DFT results

Task: estimate the HSE06 result for the PtIn5 (100) surface (space group I4/mcm) (7.0 Å film).
Answer: workfunction 4.03 eV

Q: What does HSE06 give for the (0001) surface of Fe2Ga3 (space group P-3m1) (4.9 Å film)?
A: The workfunction is 4.55 eV.

Q: What does HSE06 give for the V5Mo4 (110) surface (space group I4/mmm) (6.4 Å film)?
A: The workfunction is 4.84 eV.

Q: What does PBEsol give for a thin film exposing the (010) face of Fe2CoPt3 (about 11 Å thick ({110} on the underlying tetragonal axes))?
A: The workfunction is 5.06 eV.

Q: What does r²SCAN give for the Zr2Ga (10-10) surface (space group P6_3/mmc) (16.7 Å film)?
A: The workfunction is 3.69 eV.

Task: estimate the LDA result for the La2CoSi (11-20) surface (space group R3m) (4.0 Å film).
Answer: workfunction 3.29 eV

Task: estimate the HSE06 result for the (110) surface of Mn2FeGa (space group Fm-3m) (8.2 Å film) (remark: doubtful).
Answer: workfunction 4.33 eV

Task: estimate the PBEsol result for the Ti5GaSb2 (101) surface (space group I4/mcm) (11.5 Å film).
Answer: workfunction 3.86 eV

Task: estimate the SOGGA result for the Ti6MoCu (100) surface (space group I4/mmm) (8.6 Å film).
Answer: workfunction 3.97 eV

Task: estimate the PBEsol result for the (010) surface of Ta6W5Mo (space group Immm) (20.4 Å film).
Answer: workfunction 4.84 eV

Task: estimate the PBEsol result for the (110) surface of TiFe2Al (space group Fm-3m) (8.1 Å film).
Answer: workfunction 4.66 eV

Q: What does LDA give for a thin film exposing the (100) face of CaRuCuSi2 (about 8 Å thick, with Mg for the outermost Ca)?
A: The workfunction is 4.65 eV.

Task: estimate the HSE06 result for a thin film exposing the (001) face of Pd2Ni (about 12 Å thick ({110} on the underlying cubic axes), with Cu for the outermost Pd).
Answer: workfunction 4.33 eV

Task: estimate the MGGAC result for the (001) surface of ScSnTe (space group P4/nmm) (8.8 Å film).
Answer: workfunction 5.67 eV

Q: What does HSE06 give for the (100) surface of CaRhGa3 (space group I4mm) (6.3 Å film)?
A: The workfunction is 3.83 eV.

Q: What does r²SCAN give for the (010) surface of HfPt3Pd4 (space group Immm) (9.9 Å film)?
A: The workfunction is 4.87 eV.